{"compound": "Pd3Hf", "space_group": "Pm-3m", "method": "DFT-PBEsol", "remark": "doubtful", "density of states within about 0.4 eV of the Fermi energy [states/eV per atom]": 0.565}
{"compound": "Mo2WGe3Si3", "space_group": "Cm", "method": "DFT-HSE06", "density of states within about 0.4 eV of the Fermi energy [states/eV per atom]": 0.079}
{"compound": "TaTiSr2O6", "space_group": "Fm-3m", "method": "DFT (LDA)", "density of states within about 0.4 eV of the Fermi energy [states/eV per atom]": 0.211}
{"compound": "Al2PdPt2MnTi2", "space_group": "P-4m2", "system": "neutral aluminum-on-titanium antisite defect (Al_Ti), 32 atoms per supercell", "method": "DFT-PBEsol", "density of states within about 0.4 eV of the Fermi energy [states/eV per atom]": 0.527}
{"compound": "Sc4AsSb3", "space_group": "Cmmm", "system": "Bi substituting for As, 1 in 4", "method": "DFT-r2SCAN", "density of states within about 0.4 eV of the Fermi energy [states/eV per atom]": 0.168}
{"compound": "Mo6VNb", "space_group": "Amm2", "method": "DFT-HSE06", "density of states within about 0.4 eV of the Fermi energy [states/eV per atom]": 0.400}
{"compound": "Pt2TaS3Se3", "space_group": "P3m1", "system": "neutral sulfur-on-selenium antisite defect (S_Se) (site 2 of 3), 36 atoms per supercell", "method": "HSE06+D3(BJ)", "density of states within about 0.4 eV of the Fermi energy [states/eV per atom]": 0.174}
{"compound": "GaPtV", "space_group": "Cmcm", "system": "neutral vacant platinum site (Va_Pt), 24 atoms per supercell", "method": "DFT-PBEsol", "density of states within about 0.4 eV of the Fermi energy [states/eV per atom]": 0.866, "net spin magnetisation per cell [μB]": 0.000, "largest on-site spin moment [μB]": 1.163}
{"compound": "Ti7TaC4", "space_group": "R3m", "system": "neutral C vacancy (next to 6 Ti), 24-atom cell", "method": "DFT-PBEsol", "density of states within about 0.4 eV of the Fermi energy [states/eV per atom]": 0.733}
{"compound": "In2ZnPdPt2Hf3", "space_group": "Cm", "method": "rev-vdW-DF2", "density of states within about 0.4 eV of the Fermi energy [states/eV per atom]": 0.385}
{"compound": "NbTi7N8", "space_group": "R-3m", "method": "DFT-PBEsol", "density of states within about 0.4 eV of the Fermi energy [states/eV per atom]": 0.410}
{"compound": "SnIn2Ni6Sb", "space_group": "P-6m2", "method": "vdW-DF2", "density of states within about 0.4 eV of the Fermi energy [states/eV per atom]": 0.771}
{"compound": "GaCuLaMg", "space_group": "F-43m", "method": "DFT (LDA)", "density of states within about 0.4 eV of the Fermi energy [states/eV per atom]": 0.416}
{"compound": "TaNbMoRh", "space_group": "F-43m", "system": "Ir substituting for Rh, 1 in 8", "method": "DFT-r2SCAN", "density of states within about 0.4 eV of the Fermi energy [states/eV per atom]": 0.844}
{"compound": "Al2La3Mg", "space_group": "P-3m1", "system": "neutral vacant aluminum site (Va_Al) (site 3 of 3), 48 atoms per supercell", "method": "DFT-PBEsol", "density of states within about 0.4 eV of the Fermi energy [states/eV per atom]": 0.808}
{"compound": "V3TiC2P2", "space_group": "P3m1", "system": "arsenic at the phosphorus position (As_P) (next to 3 Ti and 3 V), 1 out of 8", "method": "DFT-HSE06", "density of states within about 0.4 eV of the Fermi energy [states/eV per atom]": 0.275}